First-principles data

We ran B3LYP-D4/C-PCM with 12 explicit outer waters on the neutral complex [Cr(OH)2(H2O)2] in water (square planar, quintet) and found that its mean bond length ⟨Cr–OH⟩ is 2.026 Å, its ⟨r(Cr–OH2)⟩ is 2.122 Å, its number of hydrogen bonds accepted from the solute by outer-shell water molecules is 5 and its number of HOH···solute hydrogen bonds from the outer waters is 5.